At the HSE06 on r²SCAN geometries level, an O atom (bonded to 4 In; 3.91 Å from the defect) at an O vacancy holding one H (charge +1; as H on metal; the missing O was bonded to 3 In and 1 Ga; nearest metals In at 2.1 Å, Ga at 2.2 Å, In at 2.2 Å, In at 2.5 Å and In at 3.4 Å) in amorphous oxide of In and Ga in the atomic ratio 3:1 (remark: such values missed their lab check; a learned potential made the glass) shows a ¹⁷O quadrupole coupling constant (C_Q) of -1.44 MHz.
At the HSE06 on r²SCAN geometries level, an O atom (bonded to 3 Ga; 3.23 Å from the defect) at an O vacancy (charge +2; the missing O was bonded to 1 In and 2 Ga; nearest metals Ga at 1.9 Å, In at 2.2 Å, Ga at 2.3 Å, Ga at 3.2 Å and Ga at 3.3 Å) in amorphous oxide of In and Ga in the atomic ratio 1:5 (remark: such values missed their lab check; a learned potential made the glass) shows a ¹⁷O quadrupole coupling constant (C_Q) of 4.80 MHz.
At the r²SCAN with semicore states level, an O atom (bonded to 1 Ga and 3 Zn at 1.89 to 2.08 Å) in amorphous Ga-Zn oxide (Ga:Zn = 1:5) (defect-free, quenched sample 6) (remark: such values missed their lab check; a learned potential made the glass) shows a ¹⁷O quadrupole coupling constant (C_Q) of 2.05 MHz.
At the DFT (r2SCAN) level, an O atom (bonded to 2 Ga and 1 Zn; 3.35 Å from the defect) at an O vacancy (charge 0; the missing O was bonded to 2 Ga and 1 Zn; nearest metals Zn at 1.6 Å, Ga at 1.7 Å, Ga at 2.4 Å, Ga at 3.1 Å and Ga at 3.2 Å) in amorphous oxide of Ga and Zn in the atomic ratio 2:1 (remark: such values missed their lab check; a learned potential made the glass; the sign means little, as η is near 1) shows a ¹⁷O quadrupole coupling constant (C_Q) of 5.16 MHz and a quadrupole asymmetry parameter η of 0.91.
According to HSE06 on r²SCAN geometries, an O atom (bonded to 3 In and 2 Zn; 3.30 Å from the defect) at an O vacancy holding two H (charge +2; as one H on metal and a hydroxyl; the missing O was bonded to 3 In; nearest metals In at 1.9 Å, In at 2.3 Å, In at 2.7 Å, Zn at 3.3 Å and Zn at 3.4 Å) in amorphous oxide of In and Zn in the atomic ratio 1:1 (remark: such values missed their lab check; a learned potential made the glass; includes a lasting rearrangement of the glass; the sign means little, as η is near 1) has a ¹⁷O quadrupole coupling constant (C_Q) of 0.87 MHz.
At the DFT (r2SCAN) level, an O atom (bonded to 3 Ga; 3.99 Å from the defect) at interstitial H (charge -1; as a hydroxyl; nearest metals Zn at 2.4 Å, Ga at 2.4 Å, Zn at 2.5 Å, Zn at 2.6 Å and Ga at 2.6 Å) in amorphous multicomponent oxide with In, Ga and Zn cations in a mole ratio of 1:3:6 (remark: such values missed their lab check; a learned potential made the glass; metals trap two of the electrons, and in HSE06 such forms are almost never as stable as charge +1; includes a lasting rearrangement of the glass) shows a ¹⁷O quadrupole coupling constant (C_Q) of 6.20 MHz and a quadrupole asymmetry parameter η of 0.21.
At the DFT (r2SCAN) level, an O atom (bonded to 3 In; 3.07 Å from the defect) at an O vacancy (charge +2; the missing O was bonded to 3 In and 1 Zn; nearest metals Zn at 2.1 Å, In at 2.4 Å, In at 2.5 Å, In at 3.0 Å and Zn at 3.7 Å) in amorphous In-Zn oxide (In:Zn = 2:1) (remark: such values missed their lab check; a learned potential made the glass; includes a lasting rearrangement of the glass) shows a ¹⁷O quadrupole coupling constant (C_Q) of 3.81 MHz and a quadrupole asymmetry parameter η of 0.38.
At the LAK on r²SCAN geometries level, an O atom (bonded to 2 In, 1 Ga and 2 Zn; 2.91 Å from the defect) at an O vacancy (charge 0; the missing O was bonded to 2 In and 2 Zn; nearest metals Zn at 1.4 Å, Zn at 1.5 Å, In at 2.4 Å, In at 2.6 Å and Zn at 3.6 Å) in amorphous multicomponent oxide with In, Ga and Zn cations in a mole ratio of 3:1:1 (remark: such values missed their lab check; a learned potential made the glass) shows a ¹⁷O quadrupole coupling constant (C_Q) of 2.43 MHz.